Simulation summary

In₃₁MnAs₃₁S [R3m] by r2SCAN+rVV10 -> density 5.55 g/cm³, energy above competing phases 14 meV/atom, cohesive energy 3.24 eV/atom, states at Fermi level 0.00 per eV per atom
Ni₃MgAg₄O₈ [R3̄m] by DFT-r2SCAN -> density 6.94 g/cm³, energy above competing phases -22 meV/atom, cohesive energy 4.14 eV/atom, states at Fermi level 0.18 per eV per atom